Simulation summary

## Al16Pd7Ti6 [Fm-3m, cubic]
r2SCAN meta-GGA results
elastic shear modulus: 77 GPa
E: 194 GPa

## Co2Ti3 [P4/mmm, tetragonal]
r2SCAN meta-GGA results
V/N: 14 Å^3/atom

## C8Hf15N8Pt [P1, triclinic]
DFT (PBEsol) results
V/N: 12 Å^3/atom

## Ga2NTa3 [P4132, cubic], temperature: 1600
PET-MAD, by classical dynamics at 300 K results
linear CTE at 300 K (MD, universal potential): 7.0 ppm/K

## NH4GaF4 [I4/mcm]
HSE06 hybrid DFT results
calculated energy band gap: 7.8 eV

## PmSe [Fm-3m, cubic]
r2SCAN meta-GGA results
crystal density: 7.16 g/cm3
formation energy with respect to competing phases: -66 meV/atom
electronic density of states at the Fermi level N(E_F): 0.49 per eV per atom

## Lu5NSi3 [P63/mcm, hexagonal]
r2SCAN meta-GGA results
crystal density: 9.20 g/cm3
formation energy with respect to competing phases: 24 meV/atom
cohesive energy: 5.55 eV per atom
electronic density of states at the Fermi level N(E_F): 0.11 per eV per atom

## Bi7Ga16MoS32 [I4, tetragonal]
HSE06 hybrid DFT results
calculated energy band gap: 2.5 eV

## BBi8Ir7O32 [P1, triclinic]
r²SCANh results
remark: the magnetic order is undecided
net magnetic moment μ: 0.0 μB/atom

## Ti2FeRu2Rh3B2 [Pbam]
r2SCAN meta-GGA results
remark: the magnetic order is undecided
highest magnetic moment on any atom: 3.39 Bohr magnetons
net magnetization: 0.42 T
absolute value of the spin polarization at E_F: 33 %
magnetic energy difference ΔE = E_other − E_FM (lowest-energy other order): 3 meV per magnetic atom
expt.: Ti2FeRu2Rh3B2 (P4/mbm): saturation moment per atom = 0.22 μB (5 K, at 7 T)

## Ruddlesden–Popper Ba3O7Zr2(001)
r²SCAN+rVV10 results
E_surf: 0.7 J/m²

## Ca2In [Pnma, orthorhombic]
r2SCAN meta-GGA results
crystal density: 3.36 g/cm3
formation energy with respect to competing phases: -2 meV/atom
cohesive energy: 2.66 eV per atom
electronic density of states at the Fermi level N(E_F): 0.65 per eV per atom

## In2GeSiSe6 [P31m]
r²SCAN+rVV10 results
E_form: -0.6 eV per atom

## C3Hf4 [C2/m, monoclinic]
r2SCAN meta-GGA results
elastic shear modulus: 145 GPa
E: 347 GPa

## CrO6SbTh(11-20) [P-31c, trigonal]
r²SCAN+U results
E_surf: 1.6 J/m²

## As2O3 [P21, monoclinic]
r²SCAN+D4 results
crystal density: 4.08 g/cm3
formation energy with respect to competing phases: 6 meV/atom
expt.: As2O3 (arsenolite (cubic), Fd-3m): density = 3.865 g/cm³ (298 K)

## Zn5Te4Se [P3m1], interstitial F
r²SCAN+rVV10 results
effective volume of one added fluorine atom: 5.0 Å³
difference in total cell magnetic moment (with minus without one interstitial F atom): 0.00 Bohr magnetons

## In3Tm [Pm-3m, cubic]
r2SCAN meta-GGA results
E_form: -0.5 eV per atom

## DyMgRbSe3 [Cmcm, orthorhombic]
r²SCAN+rVV10 results
degree of elongation of the equilibrium particle shape: 1.06
flatness of the Wulff construction: 1.55
proportion of the equilibrium particle surface occupied by the dominant facet type: 38 %
⟨γ⟩_Wulff: 0.48 J/m²
formation energy at a particle size of 5 nm: -1.691 eV per atom
Wulff shape sphericity Ψ: 0.87

## Bi4Pb5(11-1) [C2/m, monoclinic]
r²SCAN+rVV10 results
E_surf: 0.4 J/m²

## SrAl4 [I4/mmm]
r2SCAN meta-GGA results
crystal density: 2.93 g/cm3
formation energy with respect to competing phases: -68 meV/atom
cohesive energy: 3.50 eV per atom
electronic density of states at the Fermi level N(E_F): 0.25 per eV per atom
expt.: density = 2.948 g/cm³ (X-ray density)

## CdHgO2 [C2/m, monoclinic], V_O[0], O-rich
r2SCAN meta-GGA results
ΔE_f: 1.8 eV

## Ba3Ga2N4 [Pnna, orthorhombic]
r²SCAN+rVV10 results
net magnetic moment μ: 0.0 μB/atom

## Ge3V5 [P63/mcm, hexagonal]
r²SCAN+rVV10 results
E_form: -0.4 eV per atom
expt.: Ge3V5 (tetragonal, I4/mcm): formation enthalpy = -331.8 kJ/mol (298 K)

## Nb3MoSe8 [Pm]
rev-vdW-DF2 results
V/N: 21 Å^3/atom

## ScMn6Ge6 [P6/mmm], (0001) surface
RPBE results
RPBE adsorption energy of H: -0.71 eV
RPBE adsorption energy of N: -0.68 eV
RPBE adsorption energy difference E_ads(H) − E_ads(N): -0.034 eV

## Ni7PtSi8 [P-1]
r2SCAN meta-GGA results
degree of elongation of the equilibrium particle shape: 1.1
flatness of the Wulff construction: 1.07
⟨γ⟩_Wulff: 1.76 J/m²
formation energy at a particle size of 5 nm: -0.326 eV per atom
Wulff shape sphericity Ψ: 0.94

## O6ScY3(111) [Ia-3, cubic], against: InP
r2SCAN meta-GGA results
ionisation energy I at the semilocal level: 6.18 eV
electron affinity χ from a semilocal functional: 1.85 eV

## HfO8Zr3(-112) [P-1, triclinic]
r2SCAN meta-GGA results
E_surf: 1.4 J/m²

## K4O4Os [C2/m, monoclinic]
r2SCAN meta-GGA results
bulk modulus K: 34 GPa

## MoNZr(001) [P4/nmm, tetragonal]
RPBE results
non-dissociative H2O adsorption energy with the RPBE functional: -0.30 eV

## Sc3Ru3SiP2 [P-62m]
r2SCAN meta-GGA results
V/N: 15 Å^3/atom